{"compound": "low-density amorphous InGaZnO₄ (4.75 g/cm³)", "system": "Ga atom (bonded to 4 O; 3.36 Å from the defect) at interstitial H (charge -1; as H on metal; nearest metals Zn at 1.6 Å, In at 2.1 Å, Zn at 2.1 Å, Ga at 3.0 Å and In at 3.2 Å)", "method": "HSE06 on r2SCAN geometries", "remark": "such values missed their lab check; a learned potential made the glass; usually not the lowest form at this charge; the sign means little, as η is near 1", "⁷¹Ga NMR quadrupolar coupling parameter C_Q [MHz]": 24.7}